Calculated properties

DFT (PBEsol) gives Co3Al3Si [R-3m] a volume of 12.3 Å³ per atom. DFT (PBEsol) gives Fe3PtNi4 [C2/m] a density of states within about 0.2 eV of the Fermi level of 0.745 states/eV per atom, a spin polarisation near the Fermi level of -49.54 %, a shear modulus (Hill average) of 97.33 GPa, a Young's modulus (Hill average) of 254.5 GPa, a largest spin moment on one atom of 2.788 μB and a Poisson's ratio (Hill average) of 0.307. PBEsol+DMFT predicts that HfRu2Cu [P4/mmm] (under 12 GPa pressure) has a computed band gap of 0.00 eV. DFT (r2SCAN) predicts that NbIr2Al3 [P4/mmm] (fixed NbNi2Al3 cell) has a bulk modulus of 293 GPa. PBEsol+DMFT predicts that C18H16Cl2N4Pd [P-1] (under 1 GPa pressure) has a largest lasting moment of a d shell in the paramagnet of 0.030 μB and a largest instantaneous moment of a d shell of 0.823 μB. PBEsol0 predicts that RbLiGeF6 [P312] has a computed band gap of 9.40 eV. MACE-MPA-0 (machine-learned potential) predicts that Co3IrNi4 [P4/mmm] has an elastic constant C44 of 144.6 GPa, a Poisson's ratio (Hill average) of 0.289, a longitudinal speed of sound in a polycrystal of 6.020 km/s, a transverse speed of sound in a polycrystal of 3.277 km/s and an elastic Debye temperature of 481.2 K. rev-vdW-DF2 predicts that SnPt3S8 [P-3m1] has a volume of 19.4 Å³ per atom.